Relaxed structures from a DFT study of gaseous BH(tBu)2; name: bis(tert-butyl)borane

They can include metastable forms and fragments. An ion may have rearranged or come apart. Learned potentials proposed many of the starting structures.

The neutral form of BH(tBu)2 (1 B, 8 C and 19 H atoms, singlet), relaxed in ωB97X-D3(BJ):
28
pbc="F F F"
B -0.174 -0.179 -0.682
H -0.465 -0.478 -1.818
C -0.624 1.66 1.204
C -0.54 1.307 -0.288
C -1.848 1.731 -0.979
C 0.639 2.083 -0.929
H -0.94 2.71 1.329
H -1.359 1.031 1.733
H 0.344 1.548 1.712
H -2.038 2.81 -0.832
H -1.815 1.535 -2.062
H -2.713 1.184 -0.567
H 0.714 1.895 -2.013
H 1.605 1.816 -0.468
H 0.492 3.168 -0.788
C 1.299 -0.974 1.402
C 0.504 -1.345 0.142
C 1.393 -2.199 -0.78
C -0.738 -2.178 0.551
H 1.758 -1.877 1.841
H 2.114 -0.267 1.177
H 0.663 -0.523 2.176
H 2.28 -1.635 -1.114
H 1.752 -3.101 -0.253
H 0.846 -2.524 -1.679
H -1.411 -1.611 1.216
H -1.32 -2.506 -0.326
H -0.419 -3.083 1.096

The cation of BH(tBu)2 (1 B, 8 C and 19 H atoms, charge +1, doublet), relaxed in ωB97X-D3(BJ):
28
pbc="F F F"
B -0.19 -0.18 -0.743
H -0.803 -0.405 -1.736
C -0.746 1.677 1.295
C -0.748 1.43 -0.179
C -2.029 1.748 -0.897
C 0.575 1.647 -0.946
H -1.02 2.735 1.465
H -1.524 1.078 1.795
H 0.224 1.497 1.769
H -2.236 2.827 -0.755
H -1.986 1.54 -1.974
H -2.878 1.206 -0.454
H 1.011 0.754 -1.491
H 1.371 1.973 -0.266
H 0.397 2.35 -1.774
C -0.536 -2.132 0.731
C 0.561 -1.214 0.145
C 1.524 -0.754 1.243
C 1.365 -2.008 -0.934
H -0.064 -3.007 1.206
H -1.127 -1.613 1.502
H -1.224 -2.505 -0.043
H 0.996 -0.35 2.118
H 2.105 -1.619 1.599
H 2.252 -0.007 0.887
H 0.724 -2.392 -1.741
H 2.17 -1.402 -1.381
H 1.838 -2.872 -0.439

The anion of BH(tBu)2 (1 B, 8 C and 19 H atoms, charge -1, doublet), relaxed in ωB97X-D3(BJ):
28
pbc="F F F"
B 0.528 0.052 -0.724
H 0.577 -0.096 -1.942
C -0.335 1.701 1.202
C -0.312 1.392 -0.304
C -1.777 1.279 -0.789
C 0.304 2.608 -1.021
H -0.878 2.647 1.411
H -0.835 0.904 1.778
H 0.69 1.805 1.597
H -2.347 2.213 -0.592
H -1.81 1.085 -1.874
H -2.312 0.455 -0.29
H 0.352 2.433 -2.109
H 1.335 2.783 -0.674
H -0.29 3.531 -0.845
C 1.282 -1.28 1.463
C 0.538 -1.355 0.114
C 1.247 -2.421 -0.739
C -0.892 -1.867 0.394
H 1.3 -2.27 1.968
H 2.323 -0.953 1.308
H 0.813 -0.565 2.156
H 2.274 -2.099 -0.982
H 1.303 -3.398 -0.214
H 0.718 -2.574 -1.695
H -1.448 -1.183 1.057
H -1.468 -1.963 -0.542
H -0.879 -2.863 0.886

The neutral form of B(tBu)2 (1 B, 8 C and 18 H atoms, doublet), relaxed in ωB97X-D3(BJ):
27
pbc="F F F"
B 0.497 0.062 0.609
C 2.237 -1.706 -0.071
C 1.078 -0.818 -0.561
C 0.03 -1.704 -1.261
C 1.635 0.22 -1.566
H 1.889 -2.44 0.673
H 2.685 -2.263 -0.913
H 3.027 -1.102 0.402
H -0.807 -1.118 -1.669
H 0.496 -2.249 -2.1
H -0.386 -2.455 -0.571
H 2.173 -0.304 -2.375
H 2.349 0.91 -1.087
H 0.835 0.819 -2.027
C -0.7 1.894 1.961
C -0.849 0.847 0.841
C -1.841 -0.246 1.31
C -1.4 1.536 -0.421
H 0.024 2.676 1.68
H -1.668 2.387 2.165
H -0.344 1.431 2.894
H -2.065 -0.97 0.513
H -1.455 -0.802 2.181
H -2.791 0.226 1.615
H -2.367 2.02 -0.196
H -0.715 2.322 -0.78
H -1.566 0.828 -1.245

The cation of B(tBu)2 (1 B, 8 C and 18 H atoms, charge +1, singlet), relaxed in ωB97X-D3(BJ):
27
pbc="F F F"
B 0.001 0.001 0.001
C 1.878 -1.565 0.285
C 1.024 -0.781 -0.75
C 0.271 -1.752 -1.702
C 1.902 0.218 -1.554
H 1.27 -2.27 0.872
H 2.63 -2.147 -0.269
H 2.411 -0.893 0.974
H -0.347 -1.214 -2.436
H 1.024 -2.334 -2.256
H -0.365 -2.461 -1.15
H 2.656 -0.362 -2.108
H 2.434 0.922 -0.896
H 1.311 0.79 -2.286
C -0.274 1.773 1.684
C -1.023 0.781 0.751
C -1.883 -0.217 1.574
C -1.894 1.543 -0.287
H 0.351 2.481 1.118
H -1.028 2.354 2.236
H 0.356 1.251 2.42
H -2.413 -0.934 0.929
H -1.28 -0.774 2.307
H -2.638 0.363 2.128
H -2.65 2.122 0.266
H -1.3 2.249 -0.886
H -2.423 0.857 -0.965

The anion of B(tBu)2 (1 B, 8 C and 18 H atoms, charge -1, singlet), relaxed in ωB97X-D3(BJ):
27
pbc="F F F"
B 0.663 0.083 0.817
C 2.261 -1.712 -0.159
C 1.073 -0.796 -0.511
C -0.011 -1.686 -1.148
C 1.572 0.228 -1.551
H 1.973 -2.442 0.616
H 2.628 -2.267 -1.05
H 3.085 -1.116 0.263
H -0.874 -1.111 -1.516
H 0.395 -2.256 -2.009
H -0.39 -2.428 -0.422
H 2.158 -0.273 -2.347
H 2.233 0.973 -1.07
H 0.747 0.772 -2.035
C -0.798 1.895 1.96
C -0.801 0.83 0.846
C -1.815 -0.258 1.251
C -1.281 1.525 -0.442
H -0.056 2.682 1.744
H -1.797 2.371 2.073
H -0.501 1.439 2.917
H -2.061 -0.935 0.418
H -1.412 -0.872 2.078
H -2.762 0.197 1.604
H -2.26 2.022 -0.286
H -0.569 2.309 -0.757
H -1.4 0.826 -1.285
